Calculated properties

Ta<sub>2</sub>V<sub>4</sub>FeIr [Pm], under uniaxial strain of +0.5% in the [010] direction
functional: optPBE-vdW
DOS near E<sub>F</sub> (about ±0.2 eV): 0.720 states/eV per atom